Computed values

- fragmentation of gaseous WCl₅(OH)⁺ to WCl₄(OH)⁺ and a neutral Cl atom: ωB97M-V//ωB97X-D3(BJ) (remark: not checked against measurements) ΔE of dissociation at 0 K 0.54 eV
- Cl⁻ + CoCl₂ dissociation channel of isolated CoCl₃⁻: ωB97M-V//ωB97X-D3(BJ) (remark: not checked against measurements) ΔE of dissociation at 0 K 2.64 eV
- fragmentation of gaseous SiFBr₂I⁺ to SiFBrI⁺ and a neutral Br atom: ωB97M-V//ωB97X-D3(BJ) (remark: not checked against measurements) ΔE of dissociation at 0 K 1.64 eV
- gas-phase dissociation ZnCl(OMe)⁺ → ZnCl + OCH3⁺ (rearranged): ωB97M-V//ωB97X-D3(BJ) (remark: not checked against measurements) ΔE of dissociation at 0 K 0.88 eV
- RuCl⁻ formation by gas-phase elimination of atomic Br from RuClBr⁻: ωB97M-V//ωB97X-D3(BJ) (remark: not checked against measurements) ΔE of dissociation at 0 K 4.76 eV
- the gas-phase dissociation AlH3(NMe3)⁺ → AlH2(NMe3)⁺ + H: ωB97M-V//ωB97X-D3(BJ) (remark: not checked against measurements) ΔE of dissociation at 0 K 0.31 eV
- gas-phase dissociation AlCl(SMe)⁺ → AlCl + SMe⁺: ωB97M-V//ωB97X-D3(BJ) (remark: not checked against measurements) ΔE of dissociation at 0 K 3.66 eV
- H⁻ + TiH₃ dissociation channel of isolated TiH₄⁻: ωB97M-V//ωB97X-D3(BJ) (remark: not checked against measurements) ΔE of dissociation at 0 K 3.28 eV
- gas-phase dissociation HfF4(PMe3)⁺ → HfF3(PMe3) + F⁺: ωB97M-V//ωB97X-D3(BJ) (remark: not checked against measurements) ΔE of dissociation at 0 K 15.90 eV
- gas-phase dissociation Al(hfac)⁻ → Al + hfac⁻, hfac: hexafluoroacetylacetonato: ωB97M-V//ωB97X-D3(BJ) (remark: not checked against measurements) ΔE of dissociation at 0 K 3.56 eV
- gas-phase dissociation SnH(OMe)2⁻ → Sn(OMe)2⁻ + H: ωB97M-V//ωB97X-D3(BJ) (remark: not checked against measurements) ΔE of dissociation at 0 K 2.82 eV
- the gas-phase dissociation CHF2I⁻ (in loosely held pieces) → CF2I⁻ + H: ωB97M-V//ωB97X-D3(BJ) (remark: not checked against measurements) ΔE of dissociation at 0 K 2.78 eV
- H⁻ + SiH dissociation channel of isolated SiH₂⁻: ωB97M-V//ωB97X-D3(BJ) (remark: not checked against measurements) ΔE of dissociation at 0 K 3.49 eV
- gas-phase release of a singly charged chlorine cation from ZnFCl⁺ to form ZnF: ωB97M-V//ωB97X-D3(BJ) (remark: not checked against measurements) ΔE of dissociation at 0 K 5.37 eV
- gas-phase dissociation GaMe(O2CH)⁻ → Ga(O2CH)⁻ (rearranged) + CH3: ωB97M-V//ωB97X-D3(BJ) (remark: not checked against measurements) ΔE of dissociation at 0 K 2.61 eV
- gas-phase bond cleavage in HCOOH⁺ yielding neutral H and a rearranged isomer of O₂CH⁺, parent molecule: formic acid: ωB97M-V//ωB97X-D3(BJ) (remark: not checked against measurements) ΔE of dissociation at 0 K 1.06 eV
- the gas-phase dissociation P(O)H⁻ → PH + O⁻: ωB97M-V//ωB97X-D3(BJ) (remark: not checked against measurements) ΔE of dissociation at 0 K 5.46 eV
- the gas-phase dissociation SnCl4(NHMe2)⁻ → SnCl3(NHMe2)⁻ + Cl: ωB97M-V//ωB97X-D3(BJ) (remark: not checked against measurements) ΔE of dissociation at 0 K 2.08 eV
- gas-phase release of a singly charged fluorine cation from CH₂FCF₃⁺ to form CH₂FCF₂, parent molecule: 1,1,1,2-tetrafluoroethane: ωB97M-V//ωB97X-D3(BJ) (remark: not checked against measurements) ΔE of dissociation at 0 K 10.90 eV
- Cl⁻ + IrH dissociation channel of isolated IrHCl⁻: ωB97M-V//ωB97X-D3(BJ) (remark: not checked against measurements) ΔE of dissociation at 0 K 2.54 eV
- gas-phase dissociation WF5(NEtMe)⁺ → WF5 + NEtMe⁺ (rearranged): ωB97M-V//ωB97X-D3(BJ) (remark: not checked against measurements; the ion is at best metastable) ΔE of dissociation at 0 K -0.90 eV
- SbH⁻ formation by gas-phase elimination of atomic F from SbHF⁻: ωB97M-V//ωB97X-D3(BJ) (remark: not checked against measurements) ΔE of dissociation at 0 K 4.34 eV
- CO⁺ formation by elimination of neutral W(CO)(NH₃) from gas-phase W(CO)₂(NH₃)⁺: ωB97M-V//ωB97X-D3(BJ) (remark: not checked against measurements) ΔE of dissociation at 0 K 9.85 eV
- the gas-phase dissociation CClBr2I⁺ (rearranged) → CClBrI + Br⁺: ωB97M-V//ωB97X-D3(BJ) (remark: not checked against measurements; the ion is at best metastable) ΔE of dissociation at 0 K 4.36 eV